DFT results

## Ca2Be3SnAs4 (R-3m, no. 166)
r2SCAN+rVV10 results
formation enthalpy: -0.71 eV per atom

## Pb2HfSnO6 (R3, no. 146)
HSE06 results
calculated bandgap energy: 4.15 eV

## Sc3Ni6Si2 (Im-3m)
PBEsol results
G: 86 GPa
Young's modulus (Y): 215 GPa

## Cu2HgZn3Al2Te8 (C2)
r2SCAN results
G: 24 GPa
Young's modulus (Y): 62 GPa

## La3Ge5 (Cmcm, no. 63)
r2SCAN results
calculated bandgap energy: 0.00 eV

## Mg8Be8PbSn15P32 (P-4, no. 81)
r2SCANh results
density: 3.78 g/cm^3

## NaHf2Te3 (P-6m2, no. 187)
r2SCAN results
density: 8.04 g/cm^3
cohesion energy: 4.27 eV per atom
Fermi-level density of states: 0.651 per eV per atom

## Cs2TcO3F3 (P6_3mc, no. 186)
HSE06 results
calculated lowest direct bandgap: 4.63 eV